Simulation summary

Rb2TiAt6 [Fm-3m] / r²SCAN+rVV10 / average Rb Bader charge: 0.85 e / average Ti Bader charge: 1.62 e / average At Bader charge: -0.55 e
FrHI4 [P-1] / r²SCAN+rVV10 / average Fr Bader charge: 0.84 e / average H Bader charge: 0.02 e / average I Bader charge: -0.22 e
CrCu7 [Fm-3m] / r2SCAN meta-GGA / average Cr Bader charge: 0.72 e / average Cu Bader charge: -0.10 e
TaRuPt2 [I4/mmm] / r2SCAN meta-GGA / average Ta Bader charge: 1.69 e / average Ru Bader charge: -0.15 e / average Pt Bader charge: -0.77 e
SrPt2Cd4 [P42/mnm] / r2SCAN meta-GGA / average Sr Bader charge: 1.45 e / average Pt Bader charge: -1.18 e / average Cd Bader charge: 0.23 e
BaMg2In3 [P63/mmc] / r2SCAN meta-GGA / average Ba Bader charge: 1.19 e / average Mg Bader charge: 1.29 e / average In Bader charge: -1.26 e
La2AgZn5 [Cmcm] / r2SCAN meta-GGA / average La Bader charge: 1.44 e / average Ag Bader charge: -1.00 e / average Zn Bader charge: -0.38 e
PtAu2In2Bi2 [C2/m] / r²SCAN+rVV10 / average Pt Bader charge: -0.92 e / average Au Bader charge: -0.69 e / average In Bader charge: 0.75 e / average Bi Bader charge: 0.40 e